First-principles data

According to DFT (r2SCAN), Mg5AuIn4 (P4/mmm, tetragonal) has a wavelength (dip in reflectance) of 480 nm and a reflectance (dip in reflectance) of 77 %.
According to DFT (r2SCAN), ZrGa2Al3 (C2/c, monoclinic) has a wavelength (dip in reflectance) of 620 nm and a reflectance (dip in reflectance) of 61 %.
At the DFT (r2SCAN) level, Ti3Rh (Pm-3n, cubic) shows a wavelength (dip in reflectance) of 410 nm and a reflectance (dip in reflectance) of 42 %.
At the DFT (r2SCAN) level, LaRuIr2Ga4 (R-3m) shows a wavelength (dip in reflectance) of 560 nm and a reflectance (dip in reflectance) of 44 %.
According to DFT (r2SCAN), TaOs3Be8 (P3m1, trigonal) has a wavelength (dip in reflectance) of 560 nm and a reflectance (dip in reflectance) of 50 %.
According to DFT (r2SCAN), CaNi3Zn2 (P6/mmm, hexagonal) has a wavelength (dip in reflectance) of 420 nm and a reflectance (dip in reflectance) of 40 %.